Computed values

| Formula | Space group | Functional | V/N [Å³ per atom] |
|---|---|---|---|
| Zr3Fe3SiP2 | P-62m | r²SCAN | 14.8 |
| CaThC₃ | Cmcm | r²SCAN | 17.4 |
| Th₂ZrN₄ | Pbam | r²SCAN | 15.2 |
| BaSr₃In₂O₆Cl₂ | Cmm2 | r2SCAN+rVV10 | 17.6 |